Computed values

Within r²SCAN shifted to the HSE06 gap, Cu<sub>2</sub>HfS<sub>3</sub> (No. 11) is found to have a calculated offset of the absorption onset above the band gap of 0.24 eV, a photon energy at which the direct absorption coefficient reaches 10 μm⁻¹ of 2.61 eV, a linear absorption coefficient (direct transitions, 589 nm) of 4.7 per μm and an ideal solar cell efficiency for a 0.5 μm thick absorber with direct absorption only of 25.2 %.